Simulation summary

DFT (r2SCAN) predicts that a H_i⁰ center in Ge1 Si2 (C2/m, no. 12) (Ge-rich limit, 36-atom supercell) (remark: doubtful: it includes the strain energy of another functional's geometry) has an E_form of 1.54 eV.
DFT-PBE predicts that Mo1 Ru1 (11-20) (P-6m2, no. 187) (8.2 Å thick film) has an electron work function of 4.23 eV.
DFT-PBEsol gives Cd2 Mg1 O3 (Cm, no. 8) a formation enthalpy of -1.56 eV atom⁻¹.
DFT-PBE predicts that the (11-20) surface of PdNiSeTe (P3m1) (7.9 Å film) has a surface energy per unit area of 0.40 J m⁻².
SevenNet-0 (machine-learned potential) gives La1 Li1 Sb2 (P4/nmm, no. 129) (remark: without LO-TO splitting) a highest optical phonon frequency at Γ of 323 cm-1.
revPBE predicts that Bi2 Te4 Zn1 (R-3m, no. 166) (remark: doubtful: the gap is so narrow that the bands may be crossed or inverted) has a calculated band gap of 0.09 eV.
r2SCAN+D4 predicts that a C_N center (next to 1 Al and 3 In) in Al1 In3 N4 (Pm, no. 6) (site fraction 1/16) has a total magnetization of the cell of 1 μ_B and a maximum local spin moment of 0.291 μ_B.
PBE+D3(BJ) gives a Te_S center (site 3 of 3) in S3 Se1 Sn2 (P3m1, no. 156) (site fraction 1/12) a unit cell dimension a of 3.735 angstrom, a length of lattice vector c of 11.81 angstrom, an avg. dopant–NN distance (3 neighbors) of 2.864 angstrom and a ΔV/V (per-atom volumes) of 2.457 %.
DFT-PBE predicts that Pd1 Pt1 Si1 (110) (F-43m, no. 216) (8.1 Å thick film) has an electronic density of states near the Fermi level (within about 0.2 eV) of 0.465 states/eV per atom.
DFT (LDA) gives a Cl_Te center in Pt1 Se1 Te1 (P3m1, no. 156) (site fraction 1/9) (remark: doubtful: it includes the strain energy of another functional's geometry) a ΔE_sub of -0.12 eV.
DFT-PBE predicts that a Mo_Ta center in N5 Nb3 Ta2 (P-6m2, no. 187) (site fraction 1/8) has an electronic density of states near the Fermi level (within about 0.4 eV) of 0.092 states/eV per atom.
DFT-PBEsol gives Eu1 Mg4 Sb4 Sr1 (P2/m, no. 10) a unit cell dimension a of 7.630 angstrom, a lattice parameter b of 4.694 angstrom, a length of lattice vector c of 8.099 angstrom and a cell angle beta (conventional cell) of 90.07 °.